First-principles data

Formula; Symmetry; Theory; Result
monoclinic CsBr₂F₇; P2₁/c, no. 14; HSE06; "theoretical least direct gap 4.57 eV; theoretical band gap with spin-orbit coupling 4.57 eV"
triclinic C₁₂H₃₂CuLi₂O₁₈; P1, no. 1; r2SCAN+rVV10; energy of formation -0.8 eV/atom
monoclinic Na₂InPaTe₄; P2/m, no. 10; r2SCAN+rVV10; "electrons per atom (filled shells, Te 5s) 1.7; band centre from the Fermi level (filled shells, Te 5s) -11.15 eV; electrons per atom (filled shells, Te 5p) 4.5; band centre from the Fermi level (filled shells, Te 5p) -2.68 eV"
tetragonal Fe₂ZnGa; P4/mmm, no. 123; r2SCAN; "field gradient Vzz (Fe) 3.98 ×10²¹ V/m²; field gradient's asymmetry (Fe) 0.31; field gradient Vzz (Zn) -3.85 ×10²¹ V/m²; field gradient's asymmetry (Zn) 0.00; quadrupole coupling size (Zn) 11.3 MHz; highest NQR line (Zn) 3.40 MHz"